According to PBEsol, Co$_{3}$Ge (Cmcm, orthorhombic) (magnetic moments reversed on every other (001) plane) has a mass per unit volume of 9.591 g/cm^3 and a mean NN distance of 2.357 Å.